* titanium gold antimonide Ti$_{3}$AuSb$_{5}$ (P-1): r2SCAN+rVV10 atomic volume 21 Å³ per atom
* gallium niobium molybdenum oxide GaNbMoO$_{7}$ (Cc): r2SCAN+rVV10 atomic volume 11 Å³ per atom